Calculated properties

one oxygen atom introduced into the amorphous Cu50Ta50 structure, averaged over cells, most stable site half occupied in equilibrium with ideal triplet O2 gas by PBEsol on rescaled r2SCAN geometries (remark: not checked against measurements; the glass itself settled at a site, which makes this unsure; a most stable site has a host atom moved to another place, and a lower one may have been missed; a learned potential made the glass) → log10 gas pressure (bar, 25 °C) -127.6, log10 gas pressure (bar, 100 °C) -100.1, log10 gas pressure (bar, 400 °C) -51.3
an extra S atom in amorphous Ta2N, mean over cells, most stable site half filled in equilibrium with ideal triplet S2 gas by RPBE on rescaled r2SCAN geometries (remark: not checked against measurements; a most stable site has a host atom moved to another place, and a lower one may have been missed; a learned potential made the glass) → log10 gas pressure (bar, 25 °C) -66.5, log10 gas pressure (bar, 100 °C) -51.1, log10 gas pressure (bar, 400 °C) -24.0